monoclinic AuAsTe(100) (#12), 11.8 Å thick film | MS0 | work function φ 4.7 eV
monoclinic TiSiNbGe3(100) (#5), 6.4 Å thick film | DFT (r2SCAN) | work function φ 4.3 eV
cubic VWCr2(110) (#225), 8.3 Å thick film | MVS | work function φ 4.9 eV
RhPt2Al3 (P4/mmm), (110) surface, 10.3 Å film | hybrid DFT (HSE06) (remark: doubtful) | work function φ 4.9 eV
cubic RbK2P(110) (#225), 8.4 Å thick film | DFT-LDA (remark: doubtful) | work function φ 2.8 eV
orthorhombic Hf2AlSi2(100) (#71), 5.7 Å thick film | DFT (r2SCAN) | work function φ 4.4 eV
UTi2O6 (C2/m), (110) surface, 13.7 Å film | DFT (PBEsol) (remark: doubtful) | work function φ 4.0 eV
TaRh2 (Cmmm), (010) surface, 11.9 Å film | hybrid DFT (HSE06) | work function φ 4.7 eV